gaseous GeH2Br, name: bromogermyl radical; CCSD(T)//ωB97X-D3(BJ) (remark: not checked against measurements); first vertical ionization energy: 8.75 eV; adiabatic ionization energy: 7.86 eV; EA_v: 1.65 eV; adiabatic electron affinity: 2.42 eV; VDE of the anion: 3.05 eV
gaseous InClBr, name: bromochloroindium; B2GP-PLYP-D3(BJ)//ωB97X-D3(BJ) (remark: not checked against measurements); first vertical ionization energy: 8.90 eV; adiabatic ionization energy: 7.96 eV; EA_v: 2.73 eV; adiabatic electron affinity: 3.33 eV; VDE of the anion: 3.71 eV
gaseous S(OMe)2, name: dimethoxosulfur; CCSD(T)//ωB97X-D3(BJ) (remark: not checked against measurements); first vertical ionization energy: 8.77 eV; adiabatic ionization energy: 8.21 eV; adiabatic electron affinity: 0.07 eV
gaseous BeBr, name: beryllium monobromide; PBE0-D3(BJ)//ωB97X-D3(BJ) (remark: not checked against measurements); first vertical ionization energy: 8.72 eV; adiabatic ionization energy: 8.63 eV; EA_v: 1.02 eV; adiabatic electron affinity: 1.14 eV; VDE of the anion: 1.35 eV
gaseous InMe(NHMe), name: methyl(methylamido)indium; CCSD(T)//ωB97X-D3(BJ) (remark: not checked against measurements); first vertical ionization energy: 7.24 eV; adiabatic ionization energy: 6.18 eV; EA_v: 1.13 eV; adiabatic electron affinity: 1.58 eV; VDE of the anion: 1.81 eV
gaseous AsH2(NEt2), name: (diethylamino)arsine; PBE0-D3(BJ)//ωB97X-D3(BJ) (remark: not checked against measurements); first vertical ionization energy: 8.07 eV
gaseous AlMe2(nBu), name: butyldimethylaluminium; CCSD(T)//ωB97X-D3(BJ); first vertical ionization energy: 9.17 eV; adiabatic ionization energy: 8.25 eV
gaseous Ru(C6H6), name: (benzene)ruthenium; PBE0-D3(BJ)//ωB97X-D3(BJ) (remark: not checked against measurements); first vertical ionization energy: 6.31 eV; adiabatic ionization energy: 6.27 eV; EA_v: 0.39 eV; adiabatic electron affinity: 0.45 eV; VDE of the anion: 0.40 eV